{"compound": "hexagonal BaAlPO₃F₂", "space_group": "P-62c", "method": "SevenNet-l3i5 (machine-learned potential)", "remark": "doubtful: it relaxed to a cell whose proportions differ from the given one's by over 8%", "energy of formation [eV/atom]": -2.55}